DFT results

crystal; space group; method; result
Th2BeSiC; P2_1/m, no. 11; r²SCAN; "field gradient Vzz (Be) -0.48 ×10²¹ V/m²; field gradient's asymmetry (Be) 0.45; quadrupole coupling size (Be) 0.620 MHz; highest NQR line (Be) 0.320 MHz; field gradient Vzz (Si) -0.92 ×10²¹ V/m²; field gradient's asymmetry (Si) 0.22"
NaCuTiSe3; P2_1/m, no. 11; r²SCAN; "field gradient Vzz (Na) 0.44 ×10²¹ V/m²; field gradient's asymmetry (Na) 0.09; quadrupole coupling size (Na) 1.11 MHz; highest NQR line (Na) 0.558 MHz; field gradient Vzz (Cu) 1.29 ×10²¹ V/m²; field gradient's asymmetry (Cu) 0.27"
RhPdB; C2/m, no. 12; r²SCAN; "field gradient Vzz (B) -0.32 ×10²¹ V/m²; field gradient's asymmetry (B) 0.32; quadrupole coupling size (B) 0.315 MHz; highest NQR line (B) 0.160 MHz"
LaCu7O12; Im-3, no. 204; r²SCAN; "field gradient Vzz (La) 0.00 ×10²¹ V/m²; field gradient Vzz (O) -14.2 ×10²¹ V/m²; field gradient's asymmetry (O) 0.15; quadrupole coupling size (O) 8.80 MHz; highest NQR line (O) 2.63 MHz"
Cs2CaBr4; I4/mmm, no. 139; r2SCAN+rVV10; "field gradient Vzz (Cs) -2.14 ×10²¹ V/m²; field gradient's asymmetry (Cs) 0.00; quadrupole coupling size (Cs) 0.178 MHz; highest NQR line (Cs) 0.038 MHz; field gradient Vzz (Ca) -0.40 ×10²¹ V/m²; field gradient's asymmetry (Ca) 0.00"
MnFePd3; C2/m, no. 12; r²SCAN; "field gradient Vzz (Mn) -2.20 ×10²¹ V/m²; field gradient's asymmetry (Mn) 0.26; quadrupole coupling size (Mn) 17.5 MHz; highest NQR line (Mn) 5.19 MHz; field gradient Vzz (Fe) -5.67 ×10²¹ V/m²; field gradient's asymmetry (Fe) 0.27"
CrRhGeO6; P4_2nm, no. 102; r2SCAN+U; "field gradient Vzz (Ge) 3.00 ×10²¹ V/m²; field gradient's asymmetry (Ge) 0.13; quadrupole coupling size (Ge) 14.2 MHz; highest NQR line (Ge) 2.36 MHz"
MoRu5; Cm, no. 8; r²SCAN; "field gradient Vzz (Mo) -2.47 ×10²¹ V/m²; field gradient's asymmetry (Mo) 0.71; quadrupole coupling size (Mo) 1.32 MHz; highest NQR line (Mo) 0.365 MHz"